First-principles data

Formula & System & Method & Remark & log K$_{eq}$ at 25 °C \\
\hline
ligand substitution in aqueous medium ([Sb(H$_{2}$PO$_{4}$)(OH)$_{2}$(H$_{2}$O)$_{2}$] + H$_{3}$PO$_{4}$ ⇄ [Sb(H$_{2}$PO$_{4}$)$_{2}$(OH)(H$_{2}$O)] + 2 H$_{2}$O) & ligand, in any protonation state: phosphate & r²SCAN-D4/SMD//B3LYP-D4 with 12 explicit outer waters & not checked against measurements, and ωB97M-V/SMD's mean absolute error on binding constants is 2.5 log units & 1.5 \\
[MoO$_{4}$]²⁻(aq) + H$_{3}$PO$_{4}$(aq) ⇌ [MoO$_{3}$(HPO$_{4}$)]²⁻(aq) + H$_{2}$O & ligand, in any protonation state: phosphate & ωB97M-V/SMD//B3LYP-D4 with 12 explicit outer waters plus a DLPNO-CCSD(T) correction found without them & not checked against measurements, and ωB97M-V/SMD's mean absolute error on binding constants is 2.5 log units & 4.5 \\
reaction [TiO(H$_{3}$PO$_{4}$)(H$_{2}$O)$_{4}$]²⁺ + H$_{3}$PO$_{4}$ ⇌ [Ti(H$_{2}$PO$_{4}$)(H$_{3}$PO$_{4}$)(OH)(H$_{2}$O)$_{3}$]²⁺ + H$_{2}$O in aqueous solution & ligand, in any protonation state: phosphate & LC-ωPBE-D3(BJ)/SMD//B3LYP-D4 with no outer waters & not checked against measurements, and ωB97M-V/SMD's mean absolute error on binding constants is 9.3 log units & 3.9 \\
aqueous equilibrium [Hf(OH)4(H2O)2] + C4H4O4 + H2O ⇌ [Hf(C4H2O4)(OH)2(H2O)5] & ligand, in any protonation state: maleate & r²SCAN-D4/SMD//B3LYP-D4 with no outer waters & not checked against measurements, and ωB97M-V/SMD's mean absolute error on binding constants is 9.3 log units & 5.6 \\
the aqueous equilibrium [Ru(OH)4(H2O)2] + C5H8O2 ⇌ [Ru(C5H7O2)(OH)3(H2O)] + 2 H2O & ligand, in any protonation state: acetylacetonate & r²SCAN-D4/SMD//B3LYP-D4 with 12 explicit outer waters & not checked against measurements, and ωB97M-V/SMD's mean absolute error on binding constants is 2.5 log units & 9.5 \\
aqueous speciation reaction [MoO(OH)$_{3}$(H$_{2}$O)] + C$_{2}$H$_{5}$NO$_{2}$ = [MoO(C$_{2}$H$_{4}$NO$_{2}$)(OH)$_{2}$(H$_{2}$O)] + H$_{2}$O & ligand, in any protonation state: glycinate & PBE0-D3(BJ)/SMD//B3LYP-D4 with no outer waters & not checked against measurements, and ωB97M-V/SMD's mean absolute error on binding constants is 9.3 log units & 3.0 \\
reaction [TiO(H$_{2}$O)$_{5}$]²⁺ + C$_{4}$H$_{6}$O$_{5}$ ⇌ [TiO(C$_{4}$H$_{6}$O$_{5}$)(H$_{2}$O)$_{4}$]²⁺ + H$_{2}$O in aqueous solution & ligand, in any protonation state: L-malate & PBE0-D3(BJ)/SMD//B3LYP-D4 with no outer waters & not checked against measurements, and ωB97M-V/SMD's mean absolute error on binding constants is 9.3 log units & -1.2 \\
ligand substitution in aqueous medium ([Hf(OH)$_{4}$(H$_{2}$O)$_{2}$] + C$_{4}$H$_{6}$O$_{4}$ ⇄ [Hf(C$_{4}$H$_{4}$O$_{4}$)(OH)$_{2}$(H$_{2}$O)$_{2}$] + 2 H$_{2}$O) & ligand, in any protonation state: succinate & r²SCAN-D4/SMD//B3LYP-D4 with no outer waters & not checked against measurements, and ωB97M-V/SMD's mean absolute error on binding constants is 9.3 log units & 6.6 \\